With a learned potential, on slabs that it relaxed and DFT didn't, we obtain for ordered HgIn0.5Ga0.5 in I-42d, No. 122 (face: (0 0 1)) an area-weighted surface energy of the Wulff shape (MLIP-relaxed slabs, no DFT relaxation) of 0.52 J m⁻², a percentage area of the dominant form in the equilibrium habit, from slabs optimised with a machine-learned interatomic potential and not DFT of 52 %, a flatness of the Wulff construction from slabs optimized with a machine-learned interatomic potential and not with DFT of 1, an equilibrium morphology elongation (slabs optimised with an ML potential, not with DFT) of 1.04, a sphericity of the equilibrium crystal shape from slabs relaxed with a machine-learning potential rather than DFT of 0.94 and a relative area of the {001} form in the equilibrium morphology (slabs optimised with a machine-learning force field, not by DFT) of 6 %.

With a learned potential, on slabs that it relaxed and DFT didn't, we obtain for Al2O6Te in P42/mnm, No. 136 (face: (0 0 1)) an area-weighted surface energy of the Wulff shape (MLIP-relaxed slabs, no DFT relaxation) of 1.78 J m⁻², a percentage area of the dominant form in the equilibrium habit, from slabs optimised with a machine-learned interatomic potential and not DFT of 73 %, a flatness of the Wulff construction from slabs optimized with a machine-learned interatomic potential and not with DFT of 1, an equilibrium morphology elongation (slabs optimised with an ML potential, not with DFT) of 1.28, a sphericity of the equilibrium crystal shape from slabs relaxed with a machine-learning potential rather than DFT of 0.91 and a relative area of the {001} form in the equilibrium morphology (slabs optimised with a machine-learning force field, not by DFT) of 9 %.

With a learned potential, on slabs that it relaxed and DFT didn't, we obtain for chalcopyrite AuInTe2 (face: (0 0 1)) an area-weighted surface energy of the Wulff shape (MLIP-relaxed slabs, no DFT relaxation) of 0.35 J m⁻², a percentage area of the dominant form in the equilibrium habit, from slabs optimised with a machine-learned interatomic potential and not DFT of 55 %, a flatness of the Wulff construction from slabs optimized with a machine-learned interatomic potential and not with DFT of 1, an equilibrium morphology elongation (slabs optimised with an ML potential, not with DFT) of 1.32, a sphericity of the equilibrium crystal shape from slabs relaxed with a machine-learning potential rather than DFT of 0.91 and a relative area of the {001} form in the equilibrium morphology (slabs optimised with a machine-learning force field, not by DFT) of 0.00 %.

Calculations on AlHg2LiO4 in P2/c, No. 13 with a learned potential, on slabs that it relaxed and DFT didn't yield an area-weighted surface energy of the Wulff shape (MLIP-relaxed slabs, no DFT relaxation) of 0.58 J m⁻², a percentage area of the dominant form in the equilibrium habit, from slabs optimised with a machine-learned interatomic potential and not DFT of 60 %, a flatness of the Wulff construction from slabs optimized with a machine-learned interatomic potential and not with DFT of 1.03, an equilibrium morphology elongation (slabs optimised with an ML potential, not with DFT) of 2.28 and a sphericity of the equilibrium crystal shape from slabs relaxed with a machine-learning potential rather than DFT of 0.82.